r²SCAN+rVV10//rev-vdW-DF2 gives HCOOH* → HCOO* + H* on Rh(111) with 2.5 nm⁻² of preadsorbed N,N'-dimethylacetamidinate (1.57 nm² cell, Me-amd: N,N'-dimethylacetamidinate) (remark: the same calculation in rev-vdW-DF2 missed its lab check on clean surfaces' barriers; the slab's lower magnetic state isn't used; the clean surface's value is doubtful; the clean surface's cell may differ in width) an energy of the transition state less that on the clean surface, both relative to the gas of -0.12 eV.